DFT results

crystal & symmetry & case & experimental value & theory & remark & result \\
\hline
O2 Ti1 (10-11) surface & P3_121, #152 & 7.8-Å-thick slab & bulk O2 Ti1 (anatase, I41/amd): smallest direct gap 3.5 eV & GLLB-SC & - & computed min. direct gap 5.956 eV \\
Ag1 Cu1 Li4 Sb2 (11-20) surface & R3m, #160 & 11.5-Å-thick slab & - & PBE & - & nearest-neighbor distance averaged over all atoms 2.665 angstrom; film thickness (nucleus to nucleus) 9.979 angstrom; shortest interatomic distance 2.510 angstrom \\
Ge4 S2 Se1 Te1 & Pm, #6 & two-dimensional crystal, 2 monolayers & - & rev-vdW-DF2 & doubtful & CBM depth below vacuum 3.77 eV \\
Al2 Ga2 N3 P1 (110) surface & Fmm2, #42 & 7.2-Å-thick slab & - & PBE & - & nearest-neighbor distance averaged over all atoms 1.921 angstrom; film thickness (nucleus to nucleus) 6.352 angstrom; shortest interatomic distance 1.797 angstrom \\